{"formula": "CsTiBr3", "sg": "P-6m2", "xc": "r²SCAN+rVV10", "E_f [eV/atom]": -1.69}
{"formula": "copper(II) hydroxyfluoride", "sg": "No. 7", "xc": "DFT (r2SCAN)", "E_f [eV/atom]": -1.28}
{"formula": "Mn6Co2N", "sg": "I4/mmm", "xc": "DFT (r2SCAN)", "E_f [eV/atom]": -0.20}
{"formula": "Mn2Rh3Sb", "sg": "No. 164", "xc": "DFT (r2SCAN)", "E_f [eV/atom]": -0.53}
{"formula": "BaIr2Sb2", "sg": "No. 154", "xc": "DFT (r2SCAN)", "E_f [eV/atom]": -0.53}
{"formula": "Hf4Os3Ir", "sg": "No. 139", "xc": "DFT (r2SCAN)", "E_f [eV/atom]": -0.80}
{"formula": "anhydrous magnesium oxalate", "sg": "No. 14", "experimental value": "MgC2O4 (phase not stated): formation enthalpy -1269 kJ/mol (298 K)", "xc": "hybrid DFT (HSE06)", "E_f [eV/atom]": -1.70}
{"formula": "CsAlSeI2", "sg": "No. 71", "xc": "r²SCAN+rVV10", "E_f [eV/atom]": -1.27}
{"formula": "Cs2NiCoO4", "sg": "Cmc21", "xc": "r²SCAN+U", "E_f [eV/atom]": -1.31}
{"formula": "Ba3WB2O9", "sg": "P1", "xc": "DFT (r2SCAN)", "E_f [eV/atom]": -2.89}
{"formula": "2H-molybdenum(IV) selenide", "experimental value": "formation enthalpy -234.4 kJ/mol (298 K, fluorine combustion calorimetry)", "xc": "r²SCAN+rVV10", "E_f [eV/atom]": -0.76}
{"formula": "ordered Na2ZnSn0.5Ge0.5", "sg": "No. 59", "xc": "r²SCAN+rVV10", "E_f [eV/atom]": -0.19}
{"formula": "beta-HfNBr", "sg": "R-3m", "xc": "hybrid DFT (HSE06)", "E_f [eV/atom]": -1.81}
{"formula": "CrUO6", "sg": "No. 5", "xc": "r²SCAN+U", "E_f [eV/atom]": -2.47}
{"formula": "Ce2Mn2Cu6Zn9", "sg": "No. 166", "xc": "DFT (PBE)", "E_f [eV/atom]": -0.14}
{"formula": "potassium trifluoroferrate(II)", "sg": "No. 12", "xc": "DFT (r2SCAN)", "E_f [eV/atom]": -2.65}
{"formula": "Bi2O3", "sg": "Pccn", "experimental value": "Bi2O3 (P21/c): formation enthalpy -576 kJ/mol (298 K)", "xc": "DFT (PBE)", "E_f [eV/atom]": -1.18}
{"formula": "Lu2MgS4", "sg": "Fd-3m", "xc": "r²SCAN+rVV10", "E_f [eV/atom]": -2.16}
{"formula": "K5NaS3", "sg": "No. 156", "xc": "HSEsol", "E_f [eV/atom]": -1.14}
{"formula": "AgBiSeBr2", "sg": "No. 62", "xc": "HSE06+D3", "E_f [eV/atom]": -0.52}
{"formula": "W3Os", "sg": "Pm-3n", "xc": "DFT (PBE)", "E_f [eV/atom]": 0.05}
{"formula": "TaRu3", "sg": "No. 225", "xc": "DFT (r2SCAN)", "E_f [eV/atom]": 0.04}
{"formula": "VMoP2", "sg": "No. 44", "xc": "DFT (r2SCAN)", "E_f [eV/atom]": -0.79}
{"formula": "ferrosoferric oxide", "sg": "No. 65", "experimental value": "Fe3O4 (magnetite, α, Fd-3m): formation enthalpy -1118.4 kJ/mol (298 K)", "xc": "DFT (r2SCAN)", "E_f [eV/atom]": -1.59}
{"formula": "ZrSe2S", "sg": "No. 11", "xc": "hybrid DFT (HSE06)", "E_f [eV/atom]": -1.30}
{"formula": "Ba3AsI3", "sg": "No. 221", "xc": "DFT (r2SCAN)", "E_f [eV/atom]": -1.84}
{"formula": "Li2Au2In", "sg": "No. 92", "xc": "DFT (r2SCAN)", "E_f [eV/atom]": -0.45}
{"formula": "NaPt2AlO6", "sg": "No. 63", "xc": "r²SCAN+rVV10", "E_f [eV/atom]": -1.52}
{"formula": "VWC2", "sg": "No. 160", "xc": "DFT (PBE)", "E_f [eV/atom]": -0.28}
{"formula": "Rb2HgNiF6", "sg": "No. 225", "xc": "DFT (r2SCAN)", "E_f [eV/atom]": -2.40}
{"formula": "Cd3TeO6", "sg": "R3", "xc": "DFT (r2SCAN)", "E_f [eV/atom]": -1.29}
{"formula": "Cu2Ni2MnF10", "sg": "No. 14", "xc": "r²SCAN+U", "E_f [eV/atom]": -2.24}